CoTeI (space group Pmmn), 2D sheet, 1-layer-thick film by MACE-MPA-0 (machine-learned potential) (remark: doubtful: it includes the strain energy of another functional's geometry) => formation enthalpy -0.25 eV atom⁻¹
Ta6W5Co (space group Immm) by r²SCAN => formation enthalpy -0.07 eV atom⁻¹
ordered Sr1.75Ca0.25RuGa (space group R3m) by SOGGA11 (remark: doubtful: it includes the strain energy of another functional's geometry) => formation enthalpy -0.21 eV atom⁻¹
SrY2O4 (space group Fd-3m) by LAK => formation enthalpy -3.67 eV atom⁻¹
MgCo4Ga3 (space group R-3m) by GGA-PBEsol => formation enthalpy -0.26 eV atom⁻¹
Co3IrSb4P4 (space group P1) by HSE => formation enthalpy -0.39 eV atom⁻¹
Pd5Sn (space group C2/m) by MS1 (remark: doubtful: it includes the strain energy of another functional's geometry) => formation enthalpy -0.38 eV atom⁻¹
AgAs2 (space group P2_1/c) by vdW-DF-cx (remark: doubtful: it includes the strain energy of another functional's geometry) => formation enthalpy 0.13 eV atom⁻¹
Ca2IrZn6 (space group P-3m1) by OFR2 (remark: doubtful: it includes the strain energy of another functional's geometry) => formation enthalpy -0.31 eV atom⁻¹
InAlTe3 (space group R3m), 2D sheet, 1-layer-thick film by vdW-DF3-opt1 => formation enthalpy -0.23 eV atom⁻¹
SrEuCa12 (space group R-3) by r²SCAN => formation enthalpy 0.01 eV atom⁻¹
MnFeIr4Ga8 (space group C2/m) by r²SCAN => formation enthalpy -0.44 eV atom⁻¹